Computed values

| Crystal | Symmetry | Case | Theory | Remark | ΔHf (EF = E_VBM + Eg/2) [eV] |
|---|---|---|---|---|---|
| Bi2La4O9 | P1 | oxygen-site fluorine (F_{O}), site 1a at 0.17 0.6 0.58, in the growth that favours it most | r2SCAN with HSE06 band edges | - | -0.05 |
| Ba2Sn | Pnma | Cr on Ba's site, site 4c at 0.15 0.25 0.58, in the growth that favours it most | r2SCAN with HSE06 band edges | further charges may be stable | 1.75 |
| Zn3HgSe4 | Pmn21 | zinc antisite on the mercury site (Zn_{Hg}), in the growth that favours it most | r2SCAN+rVV10 with HSE06 band edges | - | 0.01 |
| Sn2ZnBeAs4 | I-4 | beryllium-site aluminum (Al_{Be}), in the growth that favours it most | r2SCAN with HSE06 band edges | - | 0.25 |
| Lu3B5O12 | Pmna | vacant boron site (Va_{B}), site 8i at 0.2 0.47 0.85, in the growth that favours it most | r2SCAN with HSE06 band edges | further charges may be stable | 0.68 |
| CdCu2SiTeSe3 | Cm | tellurium-site nitrogen (N_{Te}), in the growth that favours it most | r2SCAN with HSE06 band edges | - | 2.86 |
| CoAsS | Pmn21 | sulfur-site nitrogen (N_{S}), in the growth that favours it most | r2SCAN with HSE06 band edges | - | 2.41 |
| 2H-CuAlO2 | P63/mmc | interstitial Cu, in the growth that favours it most | r2SCAN with HSE06 band edges | - | 3.68 |
| AlGaAg2S4 | I-4 | gallium-site magnesium (Mg_{Ga}), in the growth that favours it most | r2SCAN with HSE06 band edges | further charges may be stable | 0.12 |
| Ge2ON2 | Cmc21 | nitrogen antisite on the oxygen site (N_{O}), in equilibrium with the phases into which the crystal would decompose | r2SCAN with HSE06 band edges | - | 2.16 |
| scheelite LuNbO4 | I41/a | Lu vacancy, in the growth that favours it most | r2SCAN with HSE06 band edges | further charges may be stable | 1.81 |
| PdLaSbO6 | P312 | lanthanum antisite on the palladium site (La_{Pd}), in equilibrium with the phases into which the crystal would decompose | r2SCAN with HSE06 band edges | further charges may be stable | 2.38 |